We ran r2SCAN+U on Rb2MnO4 (Pnma) and found that its Pugh's ductility index (B/G) is 1.93, its longitudinal elastic wave velocity (vl) is 3.59 km s⁻¹, its vt is 1.99 km s⁻¹, its average speed of sound is 2.21 km s⁻¹, its θ_Debye is 250 K and its minimum lattice thermal conductivity κ_min is 0.60 W/mK.

We ran DFT (r2SCAN) on YPdAgIn (F-43m) (remark: metallic, and in good metals electrons carry most of the heat) and found that its Pugh's ductility index (B/G) is 4.04, its longitudinal elastic wave velocity (vl) is 3.89 km s⁻¹, its vt is 1.68 km s⁻¹, its average speed of sound is 1.90 km s⁻¹, its θ_Debye is 208 K and its minimum lattice thermal conductivity κ_min is 0.55 W/mK.

When La2O5PtSr (P4/mbm) is calculated with DFT (r2SCAN), the Pugh's ductility index (B/G) is 3.88, the longitudinal elastic wave velocity (vl) is 4.56 km s⁻¹, the vt is 2.00 km s⁻¹, the average speed of sound is 2.26 km s⁻¹, the θ_Debye is 271 K and the minimum lattice thermal conductivity κ_min is 0.77 W/mK.

When Ti4CuN2 (Cmcm) is calculated with DFT (r2SCAN) (remark: metallic, and in good metals electrons carry most of the heat), the Pugh's ductility index (B/G) is 1.68, the longitudinal elastic wave velocity (vl) is 8.10 km s⁻¹, the vt is 4.67 km s⁻¹, the average speed of sound is 5.19 km s⁻¹, the θ_Debye is 674 K and the minimum lattice thermal conductivity κ_min is 1.9 W/mK.